With r2SCAN+rVV10, we obtain for LaCeAg₂Sb₄ in P4mm a DOS at the Fermi level of 0.37 per eV per atom.
Calculations on Pd₂AuZn in Fm-3m with r2SCAN yield a DOS at the Fermi level of 0.25 per eV per atom.
With r2SCAN, we obtain for ScRh₃B₄ in P6₃/m a DOS at the Fermi level of 0.12 per eV per atom.
With r2SCAN, we obtain for Ag₅ZnSb in P4/mmm a DOS at the Fermi level of 0.36 per eV per atom.
Calculations on Mg₅Pd₆Au in Immm with r2SCAN yield a DOS at the Fermi level of 0.20 per eV per atom.
Calculations on Pa₂H₅ in Ibam with r2SCAN yield a DOS at the Fermi level of 0.49 per eV per atom.
Calculations on Pd5Pt2Au5 in C2/m with r2SCAN yield a DOS at the Fermi level of 0.76 per eV per atom.
With r2SCAN, we obtain for YMg₅Ni₂ in Immm a DOS at the Fermi level of 0.54 per eV per atom.
With r2SCAN, we obtain for Ca₃Cu₂Sn₄ in C2/m a DOS at the Fermi level of 0.35 per eV per atom.
Calculations on Ca₂CuZn₄Ga₃ in P-4m2 with r2SCAN yield a DOS at the Fermi level of 0.42 per eV per atom.
With r2SCAN, we obtain for NbFeRh₁₄ in P4/mmm a DOS at the Fermi level of 1.08 per eV per atom.
Calculations on TiNi₄Si₂ in P4₂/mnm with r2SCAN yield a DOS at the Fermi level of 0.66 per eV per atom.
Calculations on Ca₃WN₃ in P6₃/m with r2SCAN yield a DOS at the Fermi level of 0.27 per eV per atom.
Calculations on La₃YBi₄ in Cmmm with r2SCAN+rVV10 yield a DOS at the Fermi level of 0.094 per eV per atom.
With r2SCAN+rVV10, we obtain for HfSnSe4 in P2/m a DOS at the Fermi level of 0.12 per eV per atom.
Calculations on Hf₃Co₇Ni₂ in R-3m with r2SCAN yield a DOS at the Fermi level of 0.55 per eV per atom.
With r2SCAN, we obtain for MnFe₂Ru in F-43m a DOS at the Fermi level of 0.71 per eV per atom.
With r2SCAN, we obtain for Y₂CoB₆ in Pbam a DOS at the Fermi level of 0.20 per eV per atom.
Calculations on A15 V3As in Pm-3n with r2SCAN yield a DOS at the Fermi level of 0.40 per eV per atom.
With r2SCAN+rVV10, we obtain for Sr₂MnGaSe₅ in Cmc2₁ a DOS at the Fermi level of 0.37 per eV per atom.
Calculations on Ba2Ag5Au3 in Ibam with r2SCAN yield a DOS at the Fermi level of 0.26 per eV per atom.
Calculations on Rh₄Pt₃Sn in C2/m with r2SCAN yield a DOS at the Fermi level of 1.44 per eV per atom.
With r2SCAN, we obtain for Ni₁₂SnSb₃ in P4/mmm a DOS at the Fermi level of 0.76 per eV per atom.
With r2SCAN, we obtain for Pr₅Rh₄Sn₁₀ in P4/mbm a DOS at the Fermi level of 0.46 per eV per atom.
With r2SCAN, we obtain for Pd₄Au₃Sb₂ in C2/m a DOS at the Fermi level of 0.29 per eV per atom.
Calculations on SrPtAuGa₂ in P4/nmm with r2SCAN yield a DOS at the Fermi level of 0.44 per eV per atom.
Calculations on La₂Pt₄AgGe₃ in P-4m2 with r2SCAN yield a DOS at the Fermi level of 0.44 per eV per atom.
Calculations on BaSrCuGe₂Si in Fmmm with r2SCAN yield a DOS at the Fermi level of 0.16 per eV per atom.
With r2SCAN+U, we obtain for Sr₃FeGe₂O₉ in P-3m1 a DOS at the Fermi level of 0.19 per eV per atom.
Calculations on LaZn₃Ti₄O₁₂ in Im-3 with r2SCAN+U yield a DOS at the Fermi level of 0.14 per eV per atom.
With r2SCAN, we obtain for Ba₆SrMg₂ in C2/m a DOS at the Fermi level of 0.78 per eV per atom.
With r2SCAN, we obtain for Nb₆Cr₅Mn in Immm a DOS at the Fermi level of 0.82 per eV per atom.